Computed values

| crystal | system | theory | remark | result |
|---|---|---|---|---|
| c-boron nitride | point defect C_N, charge +1 | r²SCAN | such values missed their lab check, which had only other elements | initial-state B 1s binding-energy shift from the perfect crystal (one atom 1.5 Å from the defect's centre) -0.34 eV; initial-state B 1s binding-energy shift from the perfect crystal (mean over 2 atoms 1.6 Å from the defect's centre) -0.27 eV; initial-state B 1s binding-energy shift from the perfect crystal (one atom 1.8 Å from the defect's centre) 0.96 eV; initial-state B 1s binding-energy shift from the perfect crystal (mean over 2 atoms 4.1 Å from the defect's centre) 0.78 eV |
| hydrogenated amorphous silicon carbonitride (SiCN:H) with 39% H (modelled as Si36N22C28H54) | reaction Si-CH3 + H2S → Si-SH + CH4 of one molecule with one Si-CH3 bond, at one 1.86 Å bond picked as typical, with the attacked Si bonded to 2 N and 2 C, and the leaving C to 3 H and 1 Si at angles of 110°, 111° and 112° to the bond | r²SCAN+rVV10 | the glass is a bond-switching model | zero-point correction to the energy of the molecule beside the bond before it reacts (relative to the free gas and the empty glass) 0.08 eV; zero-point correction to the transition-state energy (relative to the free gas and the empty glass) 0.06 eV; zero-point correction to the reaction energy (from the free gas and the empty glass, with the by-product removed to the gas) 0.08 eV |
| Ti at the Σ5 (310)[001] symmetric tilt grain boundary in fcc Rh | one solute atom per 0.91 nm² | RPBE | only its sign in r2SCAN was checked against measurements | Rice-Wang change in the work of separation per solute atom (negative if embrittling) (solute at its most stable site on either fracture surface) -0.16 eV |
| an isolated pair of neutral He and Na atoms | lowest electronic state found, classical scattering by the repulsive part of the potential, by centre-of-mass energy | scalar-relativistic Hartree-Fock | not checked against measurements | momentum-transfer cross section (at 100 eV) 0.989 Å²; momentum-transfer cross section (at 300 eV) 0.357 Å²; momentum-transfer cross section (at 1000 eV) 0.111 Å²; momentum-transfer cross section (at 3000 eV) 0.0312 Å² |